At the r²SCAN level, F on N's site with added H near the interface of Si3N4 on the polar faces of GaN (6.1 Å into the GaN from interface 1, the Ga face, (0001), of GaN against Si3N4) (remark: one site in one model; a metastable level in HSE06; the same calculation in HSE06 missed its lab check) shows a transition level above valence band of GaN (+3/+2) of 1.93 eV and a transition level above valence band of GaN (+2/+1) of 0.18 eV.